DFT results

DFT-PBE run on Mg4ZrSiO8 (space group C2/m) finished: mean electron mass = 0.47 m_e
DFT-PBEsol run on spinel MgGa2O4 (space group Fd-3m), -3% biaxial strain in the (001) plane finished: mean electron mass = 0.29 m_e
GLLB-SC run on pyrite-type ruthenium(IV) sulfide (space group Pa-3, no. 205) finished: mean electron mass = 0.43 m_e
MS2 run on Janus SnSSe, -0.75% biaxial strain parallel to (0001) finished: mean electron mass = 0.34 m_e
LAK run on carborundum (space group P-6m2, no. 187), [1-100] axis strained uniaxially by +2% finished: mean electron mass = 0.45 m_e; vs measured: unstrained SiC (α, P63mc): electron mass = 0.6 m_e (averaged effective mass)
vdW-DF run on anatase titanium(IV) oxide (space group I41/amd, no. 141) finished: mean electron mass = 0.62 m_e; vs measured: electron mass = 1 m_e (anatase, single crystal)
PBE+D3(BJ) run on t-elemental selenium finished: mean electron mass = 0.09 m_e
GFN1-xTB (tight binding) run on AlB3N4 (space group P3m1, no. 156), -1% biaxial strain parallel to (11-20) (remark: doubtful) finished: mean electron mass = 2.10 m_e